| Crystal | Space group | System | Functional | Remark | Result |
|---|---|---|---|---|---|
| Co₅Al₄Ge | P4/mmm | +1% axial strain along [001] at fixed cross-section | r2SCAN | doubtful: the run may have ended in a false, metastable or unconverged electronic or spin state; without LO-TO splitting | highest phonon wavenumber at q = 0 (without LO–TO splitting) 362 cm⁻¹ |
| CsNaPdO2 | C2/m | - | MACE-MPA-0 (machine-learned potential) | - | min. optical phonon freq. at Γ (imag. as negative) -81.35 cm⁻¹ |